Simulation summary

HSE06 predicts that Mg substituting for Ge in hexagonal Mn3Ge in P63/mmc (1 in 6) has a density of electronic states g(E) within roughly 0.4 eV on either side of the Fermi level of 0.508 states/eV per atom, a spin polarization ratio near the Fermi energy of -53.22 %, a total magnetic moment per cell of 69.32 μB and a maximum local spin moment of 3.943 μB.
HISS gives Rb₂CaBr₄(100) surface in C2/m (12.2 Å thick) an ionization potential of 7.10 eV.
MACE-MPA-0 (machine-learned potential) gives Sn substituting for Ge (site 2 of 3) in IrGe4 in P3121 (1 in 24) a ΔE_sub of 0.16 eV.
r2SCAN predicts that HfZr₂TiN₄(110) surface in P4mm (11.2 Å thick) has a WF of 2.22 eV.
r2SCAN+D3(BJ) predicts that Sb incorporated on the Hg sublattice in cinnabar (HgS) in P3₂21 (1/12 substitution) has an a-axis lattice constant of 4.041 angstrom, a length of lattice vector c of 9.742 angstrom, an average bond length at the dopant site (2 nearest neighbors) of 2.572 angstrom and a lattice volume change on a per-atom basis of -3.258 %.
LDA predicts that Sn₂TiTe₃Se₃ in P1 has a theoretical Eg of 0.00 eV.
HISS predicts that SrCoSeO₆(112̄0) surface in P312 (4.9 Å thick) (remark: doubtful: this k-mesh is coarse for a metal) has an ionization potential of 8.76 eV.
sX-LDA predicts that RbScGeBr₆(112̄0) surface in P312 (14.0 Å thick) has a theoretical Eg of 3.66 eV.
MEAM (force field) gives V₅Co₈(101̄1) surface in R3̄m (11.8 Å thick) a surface formation energy of 2.28 J m⁻².
PBEsol+SOC gives Ir incorporated on the Ni sublattice in O1-NiO₂ in P3̄m1 (1/9 substitution) (remark: doubtful) a total magnetic moment per cell of 0.066 μB and a maximum local spin moment of 0.014 μB.
MS0 gives a neutral Sc monovacancy in Sc₂TeSe in P6̄m2 (simulation box of 36 atoms) a density of electronic states g(E) within roughly 0.4 eV on either side of the Fermi level of 0.604 states/eV per atom.
PBEsol gives Pt₈Ag in P3̄1m an E_form of 0.02 eV/atom.
r2SCAN+rVV10 predicts that In incorporated on the Sn sublattice (site 2 of 2) in Sn₃Ge₂Se₁₀ in P3̄m1 (1/9 substitution) (remark: doubtful: it includes the strain energy of another functional's geometry) has a ΔE_sub of 0.44 eV.
PBEsol predicts that Cd₃Zn₂Se₅ in Cm has an E_form of -0.60 eV/atom.
MEAM (force field) predicts that the (001) surface of WNi8 in I4/mmm (3.5 Å film) has a surface formation energy of 1.99 J m⁻².
r2SCAN+D3(BJ) gives Sn₃SiAs₄S₄ in P1 an atomic volume of 26.3 Å³/atom.
r2SCAN predicts that TaMo₁₁Ir₄ in P1 (far configuration) has a shortest Ta···Ta pair distance d_min of 4.681 angstrom.
r2SCAN+rVV10 gives a sheet of BiSb5SeTe8 in Cm (2 layers) (remark: doubtful) an ionization potential of 4.87 eV.
PET-MAD-S 1.6 (machine-learned potential) predicts that Al₂In₂SbTe₃ in Imm2 has a Debye temperature from elastic wave velocities of 246.7 K.
r2SCAN gives a neutral Zn monovacancy in RhNiZn₂ in Fm3̄m (simulation box of 32 atoms) an average outward displacement of the defect's nearest neighbors of -0.053 angstrom and a largest displacement magnitude among host-lattice atoms of 0.076 angstrom.
PBEsol predicts that Pd₃Si₄ in C2/m has a theoretical Eg of 0.00 eV.
PET-OMat-S (machine-learned potential) gives Cu incorporated on the Au sublattice in Ni₃AuC in Pm3̄m (1/8 substitution) a ΔE_sub of -0.02 eV.
HISS predicts that a sheet of LaI₃ in Cmcm (1L) has an ionization potential of 6.98 eV.
PBEsol predicts that Mn₂Fe₄Ni(112̄0) surface in R3̄m (3.6 Å thick) (remark: doubtful) has a density of electronic states g(E) within roughly 0.2 eV on either side of the Fermi level of 1.227 states/eV per atom, a spin polarization ratio near the Fermi energy of -24.40 % and a maximum local spin moment of 3.527 μB.
PET-MAD-S 1.6 (machine-learned potential) gives the (110) surface of TiV2 in I4/mmm (4.3 Å film) a surface formation energy of 2.31 J m⁻².
HSE06 predicts that a neutral F monovacancy (7-fold site) in Ba₄CaF₁₀ in I4/m (simulation box of 30 atoms) has a theoretical largest spacing between adjacent energy levels near the Fermi level of 6.648 eV, a theoretical HOMO-LUMO gap of 1.019 eV, a total magnetic moment per cell of 1 μB and a maximum local spin moment of 0.039 μB.
PBEsol+DMFT predicts that HfCoAl₂ in Cmcm has a largest screened d-shell local moment in the paramagnetic phase of 0.078 μB, a largest instantaneous d-shell moment m_inst of 1.364 μB and a quasiparticle mass renormalisation of 1.147.
MACE-MPA-0 (machine-learned potential) predicts that Fe incorporated on the Cu sublattice in Zr₃NiCu₂Al₃ in P31m (1/6 substitution) has a ΔE_sub of 0.12 eV.
PBEsol predicts that La₂Al₂Ge in Cmcm has a density of electronic states g(E) within roughly 0.2 eV on either side of the Fermi level of 0.750 states/eV per atom.
HSE06 predicts that the (100) surface of In4PAs3 in Pmn21 (10.7 Å film) has a theoretical Eg of 1.39 eV.
r2SCAN predicts that C40 TaGe₂ has an a-axis lattice constant of 4.972 angstrom, a length of lattice vector c of 6.743 angstrom, a density of 11.26 g/cm³, an average distance from each atom to its closest neighbor of 2.660 angstrom and a shortest interatomic distance of 2.653 angstrom. In the lab, it shows a = 4.95, c = 6.74 Å (hexagonal) and a density of 11.392 g/cm³ (CrSi2 type, X-ray density).
PBEsol gives CuBi₂S₄ in C2/m an atomic volume of 21.5 Å³/atom.